DFT results

crystal; symmetry; method; orientationally averaged effective hole mass (harmonic average) [m_e]; alloy formation enthalpy from the C2/m parent compounds SnGe4 and SnSi4 [meV atom⁻¹]
ordered Sn0.2Si0.7Ge0.1; Cm; DFT (r2SCAN); 0.173; 5.927